First-principles data

Calculations on GeO in P4/nmm with rev-vdW-DF2 yield a highest zone-centre vibration of the computed cell of 471.2 cm⁻¹. Calculations on CrAgO2 in C2/m, #12 with SevenNet-0 (machine-learned potential) yield a highest zone-centre vibration of the computed cell of 562.0 cm⁻¹.